Simulation summary

compound; symmetry; method; result
rhombohedral KCuMn₂F₆; R32, #155; r2SCAN; formation energy from the elements -2.52 eV atom⁻¹
triclinic (Se₇S)(SCl₂)(SeCl₂); P1, #1; r²SCAN+rVV10; energy relative to the most stable decomposition products 89 meV/atom
tetragonal LaMnRuO₆; P4/nmm, #129; r2SCAN; "maximum on-site magnetic moment 2.19 μ_B; J_s 0.00 T"
CsPb2I5; Cmmm; r²SCAN+rVV10; magnetic moment 0.00 μB per atom
monoclinic Li₂TeO₃; Cc, #9; r²SCANh; formation energy from the elements -1.66 eV atom⁻¹
cubic K₂Ge₂O₅; P4̄3m, #215; HSE06; calculated minimum direct band gap 5.20 eV
orthorhombic GaRhI₆; F222, #22; r²SCAN+D4; average volume per atom 34.5 A^3/atom
tetragonal FeNi; I4₁/amd, #141; r2SCAN; formation energy from the elements -0.06 eV atom⁻¹
hexagonal VMo₂P₃; P6₃/mmc, #194; r2SCAN; magnetic moment 0.00 μB per atom
tetragonal Li₇NdC₂; P4/mmm, #123; r²SCAN+rVV10; formation energy from the elements 0.04 eV atom⁻¹
monoclinic Ni₂B₆O₁₁; C2, #5; r²SCAN+U; average volume per atom 8.0 A^3/atom
monoclinic LiMnGe₂O₆; C2/c, #15; r2SCAN; "maximum on-site magnetic moment 3.20 μ_B; J_s 0.00 T; E(lowest non-FM order) − E(FM) -5 meV per magnetic atom"